LDA predicts that Ga7AlN4P4 [P3m1] (remark: doubtful: it includes the strain energy of another functional's geometry) has an enthalpy of formation of -0.3 eV atom⁻¹. LDA gives IrC4N2H4Br2 [Cmmm] an enthalpy of formation of -0.2 eV atom⁻¹. PET-OMAD-S (machine-learned potential) gives ScGeSbS4 [R3m] (remark: doubtful: it includes the strain energy of another functional's geometry) an enthalpy of formation of -0.8 eV atom⁻¹. LDA gives MoZrSi [Pnma] (remark: doubtful: it includes the strain energy of another functional's geometry) an enthalpy of formation of -0.7 eV atom⁻¹. r2SCAN gives Ga2Al2NP3 [Cm] an enthalpy of formation of -0.6 eV atom⁻¹. HSE06 gives CoRu7W2 [P3m1] an enthalpy of formation of 0.1 eV atom⁻¹. LDA gives Ga7Nb10 [P-31m] (remark: doubtful: it includes the strain energy of another functional's geometry) an enthalpy of formation of -0.3 eV atom⁻¹. BLYP gives Ba2TlKBr6 [R3] (remark: doubtful: it includes the strain energy of another functional's geometry) an enthalpy of formation of -2.1 eV atom⁻¹. SCAN predicts that Al2AuAgO4 [P-6m2] has an enthalpy of formation of -2.2 eV atom⁻¹. mBEEF gives double perovskite MoFePb2O6 an enthalpy of formation of -1.6 eV atom⁻¹. RPA@r²SCAN predicts that Sr2AgBi [P4/mmm] (started as P4/mmm (form 1)) has an enthalpy of formation of -0.6 eV atom⁻¹. PBEsol gives BiPtMgLi [F-43m] an enthalpy of formation of -0.5 eV atom⁻¹.